Crystal & Space group & System & Functional & Remark & Result \\
\hline
MgSO$_{4}$ (110) & #141 & 4.7 Å slab & HISS & - & VBM depth below vacuum 10.01 eV \\
YSeF & #62 & neutral V$_{Y}$, periodic cell with 24 atoms & GGA-PBEsol & doubtful: the cell, or its vacuum, may be too small for this result & mean radial shift ⟨Δr⟩ of the defect's first neighbours (negative if inward) 0.108 Å; greatest distance moved by any host atom 0.979 Å \\
ordered In$_{0.2}$Ga$_{0.8}$P$_{0.8}$Sb$_{0.2}$ (100) & #44 & 6.0 Å slab & PET-OMat-S+D3(BJ) (machine-learned potential) & - & surface energy σ 0.84 J/m2 \\
Ta$_{7}$Mo & #10 & Nb$_{Ta}$ (site 2 of 4), 1 out of 28 & MGGAC & - & DOS within ~0.4 eV of E$_{F}$ 1.113 states/eV per atom \\
Ti$_{2}$Zn$_{5}$Sn & #55 & Ag$_{Zn}$ (site 3 of 3), 1 out of 20 & HSE & - & substitution energy 0.60 eV \\
NaLi$_{3}$NpO$_{5}$ & #8 & - & GGA-PBEsol & - & mass per unit volume 5.636 g cm⁻³; mean distance to the closest neighbouring atom 2.051 Å; length of lattice vector a 9.711 Å; b 4.439 Å; c lattice constant 6.845 Å; lattice parameter β (conventional cell) 133.9 ° \\
chalcopyrite CuAlS2 & I-42d & In substituting for Cu, 1 in 8 & PET-OMat-S (machine-learned potential) & - & substitution energy 1.92 eV \\
Sr$_{2}$Sb$_{2}$Te (100) & #139 & 6.4 Å slab & r²SCAN & - & electron work function 3.85 eV \\
ordered SrMg$_{0.8}$Zn$_{0.2}$ (101) & #123 & 15.9 Å slab & BEEF-vdW & - & electron work function 3.00 eV \\
RhCoAl$_{2}$ (110) & #225 & 12.3 Å slab & MS-B86bl & - & DOS within ~0.2 eV of E$_{F}$ 0.407 states/eV per atom \\
SrO$_{2}$ (010) & #71 & 10.9 Å slab & GGA-PBEsol & - & electron affinity (EA) 2.33 eV \\
Sr$_{4}$PbS$_{5}$ (110) & #87 & 20.0 Å slab & GGA-PBEsol & - & surface energy σ 0.69 J/m2 \\